[HSE06@PBE] WMoO6 (tungsten molybdenum oxide) (space group P4cc, tetragonal): calculated energy gap = 2.46 eV
[HSE06] HfSe2, sheet, +4% biaxial strain in its plane: E_vac − E_CBM = 4.63 eV
[GW (G0W0 from PBE)] cubic SrSnO3: calculated energy gap = 3.06 eV; vs experiment: SrSnO3 (Pnma): band gap 4.0 eV (approximate value)
[rigid-ion Morse (force field)] Sc2Ti2O7 (scandium titanium oxide) (space group C2/m, monoclinic), under biaxial strain of +1.5% in the (010) plane: strain energy = 3.462 meV per atom, mean biaxial stress (tension positive) = 2.787 GPa
[LDA] CaZrO2I2 (space group P4mm), at 1 GPa (remark: doubtful): hole eff. mass (directional harmonic avg.) = 0.656 m₀
[rigid-ion Morse (force field)] rock salt ZnO (space group Fm-3m, cubic), under biaxial strain of -0.5% in the (001) plane: softest optical mode frequency at q = 0 (negative if unstable) = 315.2 1/cm
[PBEsol] Co4HfZrSi4 (cobalt hafnium zirconium silicide) (space group C2/m, monoclinic), -2% [100] uniaxial strain: unit-cell edge length a = 10.06 Å, length of lattice vector b = 3.729 Å, cell parameter along the c axis = 7.429 Å, density = 7.870 g/cm³, nearest-neighbor distance averaged over all atoms = 2.338 Å, shortest Co–neighbor distance in the first coordination shell = 2.208 Å
[r²SCAN] SnS2 (tin sulfide) (space group Fd-3m, cubic): V/N = 23.6 Å^3/atom
[GFN1-xTB (tight binding)] NbW3S8 (niobium tungsten sulfide) (space group Cm, monoclinic), -2% [010] uniaxial strain: density of states within about 0.4 eV of the Fermi energy = 0.536 states/eV per atom, strain energy = 3.562 meV per atom, uniaxial stress (+ tensile, − compressive) = -3.590 GPa
[PBE] Sn3N4 (tin nitride) (space group P31c, trigonal): formation enthalpy = 0.36 eV/atom
[PET-OMat-S (machine-learned potential)] NbWAs2P2 (space group Cm, monoclinic), -1.5% [001] uniaxial strain: strain energy = 2.935 meV per atom, uniaxial stress (+ tensile, − compressive) = -3.647 GPa
[PBE0@PBE] ZrAsBr, freestanding sheet, in-plane uniaxial ε = +1.2%, ⊥ shortest lattice translation (remark: doubtful): ionization energy = 5.77 eV